Calculated properties

formula	symmetry	system	method	remark	result
Sb2S3	P21/m, #11	-	rVV10	-	direction-averaged hole mass mh (harmonic mean) 0.578 m_0
Ag4GeSb3Te8	R-3m, #166	-	r2SCAN+SOC	-	DOS near EF (about ±0.4 eV) 0.276 states/eV per atom
Sr4CaS5	I4/mmm	(100) surface, 4.2 Å film	mBEEF	-	ionisation energy 5.07 eV
VPd5Cu4	P4/mmm	(110) surface, 8.5 Å film	HSE06	-	DOS near EF (about ±0.2 eV) 0.227 states/eV per atom; near-EF spin polarization 8.93 %; maximum spin magnetic moment on a single atom 2.480 μ_B
Li2HgBr4	P-42m, #111	neutral vacancy on the Li sublattice (V_Li), supercell size: 28 atoms	r2SCAN	-	net spin magnetic moment per cell 1 μ_B; maximum spin magnetic moment on a single atom 0.151 μ_B
InGa3Al8As12	Cm, #8	-	r2SCAN	-	mean interatomic distance between indium and its 4 nearest neighbouring atoms 2.610 angstrom; mean interatomic distance between gallium and its 4 nearest neighbouring atoms 2.465 angstrom
L21 MnCo2Al	-	Fe atom occupying an Al lattice site (Fe_Al), site fraction 1/8	r2SCAN	-	ΔE_sub 0.79 eV
MoNiB2	P21/m, #11	neutral vacancy on the Ni sublattice (V_Ni), supercell size: 32 atoms	HSE06	-	DOS near EF (about ±0.4 eV) 0.216 states/eV per atom
tetragonal PbTiO3	-	Ge atom occupying an O lattice site (Ge_O) (1-fold site), site fraction 1/18	HSE06	-	theoretical largest energy gap near the Fermi level 0.883 eV; theoretical ε(lowest unoccupied) − ε(highest occupied) 0.883 eV; net spin magnetic moment per cell 2 μ_B; maximum spin magnetic moment on a single atom 0.519 μ_B
MgNiIn	Pnma, #62	-	HSE12s+SOC	-	DOS near EF (about ±0.4 eV) 0.377 states/eV per atom
ordered SnS1.5Te0.5	C2/m, #12	-	HSE03	-	theoretical Eg 0.99 eV
SbBO3	-	Ti substituting for Sb in a sheet, 1 in 6	r2SCAN+D3(BJ)	-	theoretical ε(lowest unoccupied) − ε(highest occupied) 1.474 eV
Zr2TiAu	P4/mmm, #123	neutral vacancy on the Zr sublattice (V_Zr), 32 atoms per supercell, pure elements as reference	HSE06	doubtful: it includes the strain energy of another functional's geometry	formation energy 2.23 eV
ordered ZnSe0.5Te0.5	R3m, #160	neutral Te-on-Zn antisite (Te_Zn) (next to 3 Se and 1 Te), 28 atoms per supercell, pure elements as reference	HSE06	-	formation energy 3.30 eV
Sc6MnAs2	P-62m, #189	-	HISS	-	theoretical Eg 0.00 eV
In3GaP2As2	P-4m2	Zn substituting for In (site 3 of 3), 1 in 12	r2SCAN	-	unit-cell parameter a 4.124 angstrom; c 23.70 angstrom; average of the 4 shortest interatomic distances from the doping site 2.424 angstrom; volume change per atom -1.642 %